{"formula": "B4 Nb3", "sg": "Immm, No. 71", "case": "structure optimized with r2SCAN, axes chosen so that c > b > a", "xc": "r2SCAN with spin–orbit coupling + Boltzmann transport with a constant relaxation time", "remark": "the same calculation in r2SCAN missed its lab check on Hall coefficients for a constant mean free path", "295 K ordinary Hall coeff. (low field, B along a, − for electrons, + for holes) [×10⁻¹⁰ m³/C]": -3.22, "ordinary Hall coefficient for B ∥ b and ωcτ ≪ 1 at 295 K (RH < 0 for electrons) [×10⁻¹⁰ m³/C]": -0.310, "low-field ordinary Hall coefficient RH at 295 K for B ∥ c [×10⁻¹⁰ m³/C]": -1.33, "ordinary Hall coefficient R0 in the weak-field limit at 295 K, averaged over directions (negative for electron-like carriers) [×10⁻¹⁰ m³/C]": -1.62}
{"formula": "AuCu3-type YSn3", "sg": "Pm-3m", "case": "r2SCAN structure", "xc": "PBEsol + Boltzmann transport with a constant mean free path", "remark": "the same calculation in r2SCAN missed its lab check; the mean Hall coefficient's sign depends on the scattering that is assumed", "low-field ordinary Hall constant at 295 K (positive if hole-like) [×10⁻¹⁰ m³/C]": 0.203}
{"formula": "Ni2SnP", "sg": "Pnma", "case": "r2SCAN structure, axes b < c < a", "xc": "r2SCAN with spin–orbit coupling + Boltzmann transport with a constant mean free path", "remark": "the same calculation in r2SCAN missed its lab check; so anisotropic that a polycrystal's value can lie far from the mean", "295 K ordinary Hall coeff. (low field, B along a, − for electrons, + for holes) [×10⁻¹⁰ m³/C]": 4.06, "ordinary Hall coefficient for B ∥ b and ωcτ ≪ 1 at 295 K (RH < 0 for electrons) [×10⁻¹⁰ m³/C]": -1.04, "low-field ordinary Hall coefficient RH at 295 K for B ∥ c [×10⁻¹⁰ m³/C]": 1.42, "ordinary Hall coefficient R0 in the weak-field limit at 295 K, averaged over directions (negative for electron-like carriers) [×10⁻¹⁰ m³/C]": 1.48}
{"formula": "ZrPdGe", "sg": "Pnma", "case": "r2SCAN structure, axes b < a < c", "xc": "HSE06 + Boltzmann transport with a constant mean free path", "remark": "the same calculation in r2SCAN missed its lab check; its Fermi surface is small, so slight doping could change this greatly", "295 K ordinary Hall coeff. (low field, B along a, − for electrons, + for holes) [×10⁻¹⁰ m³/C]": -234, "ordinary Hall coefficient for B ∥ b and ωcτ ≪ 1 at 295 K (RH < 0 for electrons) [×10⁻¹⁰ m³/C]": 111, "low-field ordinary Hall coefficient RH at 295 K for B ∥ c [×10⁻¹⁰ m³/C]": 93.6, "ordinary Hall coefficient R0 in the weak-field limit at 295 K, averaged over directions (negative for electron-like carriers) [×10⁻¹⁰ m³/C]": -9.84}
{"formula": "Ge1 Rh1 Sc1", "sg": "Pnma, No. 62", "case": "r2SCAN-optimized geometry with lattice parameters b < a < c", "xc": "LAK + Boltzmann transport with a constant relaxation time", "remark": "the same calculation in r2SCAN missed its lab check on Hall coefficients for a constant mean free path; the mean Hall coefficient's sign depends on the scattering that is assumed", "295 K ordinary Hall coeff. (low field, B along a, − for electrons, + for holes) [×10⁻¹⁰ m³/C]": 4.50, "ordinary Hall coefficient for B ∥ b and ωcτ ≪ 1 at 295 K (RH < 0 for electrons) [×10⁻¹⁰ m³/C]": 2.62, "low-field ordinary Hall coefficient RH at 295 K for B ∥ c [×10⁻¹⁰ m³/C]": -3.48, "ordinary Hall coefficient R0 in the weak-field limit at 295 K, averaged over directions (negative for electron-like carriers) [×10⁻¹⁰ m³/C]": 1.21}
{"formula": "B2 C1 Lu1", "sg": "Pbam, No. 55", "case": "r2SCAN-optimized geometry with lattice parameters c < a < b", "xc": "r2SCAN + Boltzmann transport with a constant mean free path", "remark": "this method missed its lab check; the bands' parts of the mean Hall coefficient nearly cancel, so unequal scattering could change even its sign; so anisotropic that a polycrystal's value can lie far from the mean", "295 K ordinary Hall coeff. (low field, B along a, − for electrons, + for holes) [×10⁻¹⁰ m³/C]": -0.649, "ordinary Hall coefficient for B ∥ b and ωcτ ≪ 1 at 295 K (RH < 0 for electrons) [×10⁻¹⁰ m³/C]": 0.024, "low-field ordinary Hall coefficient RH at 295 K for B ∥ c [×10⁻¹⁰ m³/C]": 0.966, "ordinary Hall coefficient R0 in the weak-field limit at 295 K, averaged over directions (negative for electron-like carriers) [×10⁻¹⁰ m³/C]": 0.114}
{"formula": "B1 TiC", "case": "after r2SCAN structural relaxation", "xc": "HSE06 + Boltzmann transport with a constant mean free path", "remark": "the same calculation in r2SCAN missed its lab check; the mean Hall coefficient's sign depends on the scattering that is assumed", "low-field ordinary Hall constant at 295 K (positive if hole-like) [×10⁻¹⁰ m³/C]": -3.65}
{"formula": "In2 N1 Sr4", "sg": "I41/amd, No. 141", "case": "after r2SCAN structural relaxation", "xc": "r2SCAN + Boltzmann transport with a constant mean free path", "remark": "this method missed its lab check; so anisotropic that a polycrystal's value can lie far from the mean", "295 K ordinary Hall coeff. (low field, B along a, − for electrons, + for holes) [×10⁻¹⁰ m³/C]": 20.3, "low-field ordinary Hall coefficient RH at 295 K for B ∥ c [×10⁻¹⁰ m³/C]": 9.51, "ordinary Hall coefficient R0 in the weak-field limit at 295 K, averaged over directions (negative for electron-like carriers) [×10⁻¹⁰ m³/C]": 16.7}
{"formula": "CaAu2", "sg": "Imma", "case": "r2SCAN structure, axes a < b < c", "xc": "r2SCAN + Boltzmann transport with a constant relaxation time", "remark": "this method missed its lab check on Hall coefficients for a constant mean free path", "295 K ordinary Hall coeff. (low field, B along a, − for electrons, + for holes) [×10⁻¹⁰ m³/C]": -3.94, "ordinary Hall coefficient for B ∥ b and ωcτ ≪ 1 at 295 K (RH < 0 for electrons) [×10⁻¹⁰ m³/C]": -1.13, "low-field ordinary Hall coefficient RH at 295 K for B ∥ c [×10⁻¹⁰ m³/C]": -2.25, "ordinary Hall coefficient R0 in the weak-field limit at 295 K, averaged over directions (negative for electron-like carriers) [×10⁻¹⁰ m³/C]": -2.44}
{"formula": "SrTl2", "sg": "P63/mmc", "case": "r2SCAN structure", "xc": "r2SCAN + Boltzmann transport with a constant mean free path", "remark": "this method missed its lab check", "295 K ordinary Hall coeff. (low field, B along a, − for electrons, + for holes) [×10⁻¹⁰ m³/C]": -35.0, "low-field ordinary Hall coefficient RH at 295 K for B ∥ c [×10⁻¹⁰ m³/C]": -11.6, "ordinary Hall coefficient R0 in the weak-field limit at 295 K, averaged over directions (negative for electron-like carriers) [×10⁻¹⁰ m³/C]": -27.2}
{"formula": "A15 Mo3Os", "case": "after r2SCAN structural relaxation", "xc": "HSE06 + Boltzmann transport with a constant relaxation time", "remark": "the same calculation in r2SCAN missed its lab check on Hall coefficients for a constant mean free path; the mean Hall coefficient's sign depends on the scattering that is assumed", "low-field ordinary Hall constant at 295 K (positive if hole-like) [×10⁻¹⁰ m³/C]": 0.925}
{"formula": "C7 Lu4", "sg": "P21/c, No. 14", "case": "after r2SCAN structural relaxation, unit cell with a < c < b", "xc": "r2SCAN + Boltzmann transport with a constant relaxation time", "remark": "this method missed its lab check on Hall coefficients for a constant mean free path; its Fermi surface is small, so slight doping could change this greatly; it has a gap, or nearly one, in some functional, so may be no metal; the mean Hall coefficient's sign depends on the scattering that is assumed; so anisotropic that a polycrystal's value can lie far from the mean", "ordinary Hall coefficient R0 in the weak-field limit at 295 K, averaged over directions (negative for electron-like carriers) [×10⁻¹⁰ m³/C]": -45.3}
{"formula": "Co1 Hf2 P1", "sg": "P21/m, No. 11", "case": "r2SCAN-optimized geometry with lattice parameters b < a < c", "xc": "r2SCAN + Boltzmann transport with a constant mean free path", "remark": "this method missed its lab check; the bands' parts of the mean Hall coefficient nearly cancel, so unequal scattering could change even its sign", "ordinary Hall coefficient R0 in the weak-field limit at 295 K, averaged over directions (negative for electron-like carriers) [×10⁻¹⁰ m³/C]": 0.417}
{"formula": "L12 LuPt3", "sg": "Pm-3m, No. 221", "case": "after r2SCAN structural relaxation", "xc": "PBEsol + Boltzmann transport with a constant mean free path", "remark": "the same calculation in r2SCAN missed its lab check", "low-field ordinary Hall constant at 295 K (positive if hole-like) [×10⁻¹⁰ m³/C]": 3.27}
{"formula": "Li2AuBi", "sg": "F-43m", "case": "r2SCAN structure", "xc": "HSE06 + Boltzmann transport with a constant mean free path", "remark": "the same calculation in r2SCAN missed its lab check; the lattice has imaginary phonons at 295 K in one or more functionals", "low-field ordinary Hall constant at 295 K (positive if hole-like) [×10⁻¹⁰ m³/C]": -10.7}
{"formula": "CsCl-type YMg", "case": "after r2SCAN structural relaxation", "xc": "PBEsol + Boltzmann transport with a constant mean free path", "remark": "the same calculation in r2SCAN missed its lab check; the mean Hall coefficient's sign depends on the scattering that is assumed", "low-field ordinary Hall constant at 295 K (positive if hole-like) [×10⁻¹⁰ m³/C]": 1.93}